DFT results

the thallium(I) triiodide (001) surface (No. 62) (19.1 Å thick layer) was studied in optPBE-vdW, where its electron affinity equals 4.47 eV.

The point defect Te_Bi in BiCaCu (No. 186) (1/8 substitution) was studied in MACE-MPA-0 (machine-learned potential), where its substitution energy E_sub equals -0.81 eV.

the FeV2 (10-10) surface (No. 164) (14.0 Å thick layer) was studied in PET-OMat-S (machine-learned potential), where its surface energy σ equals 2.99 J/m2.

the GaHf2Mn3 (10-10) surface (No. 194) (12.7 Å thick layer) was studied in DFT-PBEsol, where its surface energy σ equals 2.77 J/m2.

A neutral Ge-on-Ni antisite (next to 2 Ge, 4 Ni and 4 Si) in Ni3GeSi2 (P21/m) (24-atom cell, from the pure elements) was studied in DFT-HSE06 (remark: doubtful: it includes the strain energy of another functional's geometry), where its formation energy E_f equals 3.85 eV.

Within DFT-HSE06, a neutral P vacancy (site 2 of 2) in MgP2 (Pna21) (48-atom cell, Mg-rich) (remark: doubtful: it includes the strain energy of another functional's geometry) is found to have a formation energy E_f of 1.96 eV.

BF6InSr (No. 1) was studied in vdW-DF, where its electron band mass equals 0.92 m_e.

CmPt2 (Fd-3m) was studied in DFT-PBEsol, where its lattice parameter a equals 7.629 angstrom.